First-principles data

Within DFT-r2SCAN, Au2F5 in P-1 is found to have a cell volume per atom of 15.2 Å3/atom.
C10H12N2O3 in P21 was studied in r²SCAN+rVV10, where its cell volume per atom equals 9.6 Å3/atom.
C14H20O3 in P-1 was studied in r²SCAN+rVV10, where its cell volume per atom equals 8.1 Å3/atom.
NpRb2Se3 in C2/m was studied in r²SCAN+rVV10, where its cell volume per atom equals 33.0 Å3/atom.
Within r²SCAN+rVV10, Tl3La2NpSe6 in C2/m is found to have a cell volume per atom of 31.1 Å3/atom.
NpCu2Tl2S4 in C2/m was studied in DFT-r2SCAN, where its cell volume per atom equals 22.7 Å3/atom.
TlSO3Cl in R-3m was studied in DFT-r2SCAN, where its cell volume per atom equals 18.8 Å3/atom.
NbMnO4 in Pm was studied in r²SCAN+U, where its cell volume per atom equals 11.8 Å3/atom.
Ag3IF2 in C2/m was studied in DFT-r2SCAN, where its cell volume per atom equals 21.4 Å3/atom.
Ga3Pd4La2Ca in P-4m2 was studied in DFT-r2SCAN, where its cell volume per atom equals 21.0 Å3/atom.
Within r²SCAN+rVV10, ZnRb3Cl6 in Cmc21 is found to have a cell volume per atom of 33.5 Å3/atom.
Within DFT-r2SCAN, Cu3Au2Al in Cmmm is found to have a cell volume per atom of 14.0 Å3/atom.
Within r²SCAN+rVV10, SrTlSbI6 in P312 is found to have a cell volume per atom of 45.4 Å3/atom.
Pt9VY2 in P4/mmm was studied in DFT-r2SCAN, where its cell volume per atom equals 16.4 Å3/atom.
Within DFT-r2SCAN, Re2RbCs3O8 in C2/m is found to have a cell volume per atom of 22.6 Å3/atom.
Within DFT-r2SCAN, CuYbPbSe3 in Pnma is found to have a cell volume per atom of 24.2 Å3/atom.
Within r²SCAN+U, CoCdCaF6 in P-31c is found to have a cell volume per atom of 13.8 Å3/atom.
CrNa3K3Br8 in C2/m was studied in r²SCAN+U+rVV10, where its cell volume per atom equals 30.9 Å3/atom.
Within DFT-r2SCAN, Rb3Pd2O6 in R-3 is found to have a cell volume per atom of 17.8 Å3/atom.
C14H18Cl3NO2S in P21 was studied in r²SCAN+rVV10, where its cell volume per atom equals 10.5 Å3/atom.
Ni8P in I4/mmm was studied in DFT-r2SCAN, where its cell volume per atom equals 10.4 Å3/atom.
Y2Rh4IrB4 in Fmmm was studied in DFT-r2SCAN, where its cell volume per atom equals 13.5 Å3/atom.
Within DFT-r2SCAN, Cu2Pd2Ba3 in C2/m is found to have a cell volume per atom of 28.3 Å3/atom.
Al2ZnAg in P4mm was studied in DFT-r2SCAN, where its cell volume per atom equals 15.9 Å3/atom.